First-principles data

At the optB88-vdW//rev-vdW-DF2 level, adsorbed Al(CH3)2 splitting into adsorbed Al(CH3) and CH3 on θ-CuAl2(101) (Al/Cu-terminated) (remark: this method puts whole depositions too far uphill) shows a reaction energy at infinite separation of the adsorbed species of 0.03 eV.

According to optB88-vdW//rev-vdW-DF2, the reaction CH3CHCHC* → CH2CHCHC* + H* on Al/Cu-terminated η2-CuAl(001) (axes b < c < a) (remark: not checked against measurements) has a reaction energy at infinite separation of the adsorbed species of -0.08 eV.

At the RPBE//r2SCAN+rVV10 level, the etch step (*O)2HfF2 + HF(g) + H2O(g) → (*O)HfF3 + *OH + H2O(g) (HF breaking the Hf-O back bond, with H2O as the proton's relay; once the site has reacted with 1 HF; Hf in place of the reacting Si atom; the site also has a dative bond to *OH) on α-cristobalite SiO2(101) with 4.9 single silanols per nm² (1.63 nm² cell) (remark: not checked against measurements; the path runs on past a lower adduct) shows a net energy change from isolated reactants to isolated products of -0.14 eV, an energy of reaction from infinitely separated reactants to surface-bound products prior to desorption of -0.36 eV and a desorption energy of the gas-phase product of 0.22 eV.

According to rev-vdW-DF2, the reaction N2H4* → 2 NH2* on Rh(211) precovered with 1.7 hfac per nm² (1.78 nm² cell, hfac: hexafluoroacetylacetonate) (remark: not checked against measurements; the layer rearranges into a higher form than its reference, and a lower one may exist; the layer has a lower arrangement that the search missed; the search may have missed a lower arrangement of the layer) has a reaction energy at infinite separation of the adsorbed species of -1.66 eV.

At the optB88-vdW//rev-vdW-DF2 level, the reaction Ir(EtCp)(chd)* + O* → Ir(cyclo[C(CH2CH2)CHCHCHCH])(chd)* + OH* on Ir(100) (chd: 1,3-cyclohexadiene) (remark: this method puts whole depositions too far uphill; an adsorbed state has a lower form, perhaps behind a barrier; an adsorbate's ring lies on the surface, and has nearly left its metal) shows a reaction energy at infinite separation of the adsorbed species of -3.94 eV.

At the optB88-vdW//rev-vdW-DF2 level, the dissociation of adsorbed CH3CH2OH to adsorbed CH3CHOH and H on Ru(0001) with 2.5 preadsorbed acetylacetonate ligands per nm² (1.59 nm² cell, acac: acetylacetonate) (remark: not checked against measurements) shows a reaction energy at infinite separation of the adsorbed species of 0.05 eV.

At the r2SCAN+rVV10//rev-vdW-DF2 level, the surface step Mo(CH3)Cl4* + H* → MoCl4* + CH4* on the (111) face of molybdenum (remark: this method puts whole depositions too far uphill) shows a reaction energy at infinite separation of the adsorbed species of 0.56 eV.

At the optB88-vdW//rev-vdW-DF2 level, Al(C2H5)Cl2* → AlCl2* + C2H5* on Al/Ru-terminated RuAl(110) (remark: this method puts whole depositions too far uphill) shows a reaction energy at infinite separation of the adsorbed species of 0.20 eV.